With TASK, we obtain for the LaCoBN(100) surface [P4/nmm] (16.6 Å slab) a WF of 2.34 eV.
With r2SCAN+rVV10, we obtain for the ScZrSi(100) surface [P4/nmm] (8.0 Å slab) a WF of 3.49 eV.
Calculations on the (100) surface of Y2PdGe2 [P4/mbm] (6.8 Å film) with DFT-HSE06 yield a WF of 3.47 eV.
Calculations on the LiNbIrAl(110) surface [F4̄3m] (10.8 Å slab) with vdW-DF3-opt2 yield a WF of 3.86 eV.
With rev-vdW-DF2, we obtain for the SrMg₄(110) surface [I4/m] (5.1 Å slab) a WF of 3.67 eV.
With TASK, we obtain for a thin film exposing the (100) face of SrMg₂Ir₂ (≈11-Å-thick layer with the outermost Ir substituted by Rh, indices in the ordered crystal's lattice basis) a WF of 3.33 eV.
Calculations on the Hf₂Co₂In(100) surface [P4/mbm] (3.5 Å slab) with DFT-r2SCAN yield a WF of 3.44 eV.
Calculations on the (010) surface of La2CoAg [P21/m] (4.5 Å film) with DFT-PBEsol yield a WF of 2.74 eV.
With r2SCAN+SOC, we obtain for the (001) surface of Pt3Sn4 [C2/m] (16.2 Å film) a WF of 4.55 eV.
Calculations on the (10-11) surface of LaC8 [P6/mmm] (12.7 Å film) with DFT-r2SCAN yield a WF of 1.88 eV.
With DFT (LDA), we obtain for the La₂AgSi₃(112̄0) surface [P6̄m2] (4.2 Å slab) a WF of 3.67 eV.
With DFT-r2SCAN, we obtain for a thin film exposing the (001) face of Cr₂Rh₅ (approximately 10 Å in thickness, {11-23}-oriented in the parent hexagonal frame, nickel in place of the outermost rhodium) (remark: doubtful) a WF of 4.31 eV.
With DFT-r2SCAN, we obtain for the BaAuZnGa₂(100) surface [I4̄m2] (4.6 Å slab) a WF of 3.31 eV.
Calculations on the Sc₃CAs(100) surface [Cmcm] (3.5 Å slab) with vdW-DF2 yield a WF of 2.25 eV.
Calculations on the (001) surface of Mg5Pt6Al [Immm] (12.4 Å film) with DFT-r2SCAN yield a WF of 4.15 eV.
With DFT-r2SCAN, we obtain for the (100) surface of LaMnFeSi2 [I-4m2] (7.9 Å film) a WF of 3.76 eV.
Calculations on the (100) surface of Nb2NiGe2 [C2/m] (12.8 Å film) with DFT-PBEsol yield a WF of 4.25 eV.
Calculations on a (001) slab of vanadium(II) oxide (VO) [P4/nmm] (13.4 Å slab) with DFT-HSE06 (remark: doubtful) yield a WF of 3.07 eV.
Calculations on the (100) surface of TaMo [P4/nmm] (6.4 Å film) with r2SCAN+SOC yield a WF of 3.92 eV.
With HISS+SOC, we obtain for the BaAg₂Al(101̄0) surface [R3̄m] (7.9 Å slab) a WF of 3.48 eV.
With DFT-HSE06, we obtain for the (001) surface of ZrIn2 [I41/amd] (13.6 Å film) a WF of 3.83 eV.
With DFT-PBEsol, we obtain for the NiBi₂O₆(001) surface [P4₂/mnm] (9.8 Å slab) a WF of 5.26 eV.
With DFT-PBEsol, we obtain for the Mg₄IrPdIn₂(112̄0) surface [P6̄m2] (6.9 Å slab) a WF of 4.12 eV.
Calculations on a thin film exposing the (112̄0) face of NbInS₂ (roughly 8 Å in thickness, outermost Nb sites occupied by Ta) with vdW-DF3-opt1 yield a WF of 4.32 eV.
With HISS, we obtain for the Pt₄Au(101) surface [I4/m] (10.0 Å slab) a WF of 5.21 eV.
With DFT-HSE06, we obtain for the YHfCoAs₂(101̄0) surface [P6₃mc] (10.4 Å slab) (remark: doubtful) a WF of 3.47 eV.
Calculations on a (001) film of MgTaGe (about 14 Å thick (on the ordered crystal's own axes), with Al for the outermost Mg) with DFT-r2SCAN yield a WF of 4.46 eV.
With DFT-PBEsol, we obtain for the (110) surface of MgTaPt2 [P4/mmm] (10.1 Å film) a WF of 4.52 eV.
Calculations on a 2D sheet of Hf₂VSe₃Te₃ [Cm] (1-layer-thick film) with r2SCAN+D3(BJ) (remark: doubtful) yield a WF of 5.48 eV.
With SCAN+rVV10, we obtain for the Sc₄FeAl₃(110) surface [P4/mmm] (9.1 Å slab) (remark: doubtful) a WF of 3.92 eV.
Calculations on the (010) surface of Y2GeAs [Cmcm] (11.1 Å film) with DFT-PBEsol yield a WF of 3.98 eV.
With r2SCAN+SOC, we obtain for the Hf₃PTe₃(010) surface [P2₁/m] (7.6 Å slab) a WF of 4.08 eV.